Computed values

Crystal & Theory & Remark & Exchange rate per path for step descent at 25 °C [s⁻¹] & Exchange rate per path for step descent at 100 °C [s⁻¹] & Exchange rate per path for step descent at 250 °C [s⁻¹] & Exchange rate per path for step descent at 400 °C [s⁻¹] \\
\hline
individual Co adatom at the Ir(111) B-step with triangular microfacets & transition-state theory on PBEsol with r2SCAN+rVV10's prefactor & the same calculation in r2SCAN+rVV10 missed its lab check on barriers; the prefactor is assumed, and may be tenfold off & 0.14 & 62 & 66000 & 3.1e+06 \\
Pd monomer at an A step (square microfacet) on Rh(111) & transition-state theory on r2SCAN+rVV10 with PBEsol's prefactor & this method missed its lab check on barriers; the slab's magnetism may be an artefact; the prefactor is assumed, and may be tenfold off & 4.7 & 990 & 440000 & 1.3e+07 \\